Calculated properties

The N_i[0] defect in ScInAlN3 (P3m1) (24-atom cell, μi = μi(pure element)) was studied in rSCAN (remark: doubtful: it includes the strain energy of another functional's geometry), where its ΔEf equals 3.29 eV.
Within r2SCAN, GeSiSO3 (P1) is found to have a ρ of 2.911 g/cm3, a ⟨dNN⟩ of 1.728 Å, an a-axis length of 4.895 Å, a cell length b of 5.080 Å, a lattice parameter c of 5.390 Å and an avg. distance from O to its 2 NNs of 1.690 Å.
A (100)-oriented surface of In3AsSb2 (I-4m2) (9.0 Å thick film) was studied in PET-OMat-S (machine-learned potential), where its specific surface energy equals 0.37 J/m^2.
Within LDA, a (110)-oriented surface of ordered Sn0.75Si0.25 (I-42d) (5.6 Å thick film) is found to have an electronic DOS in a window of about ±0.2 eV centered on the Fermi energy of 0.498 states/eV per atom.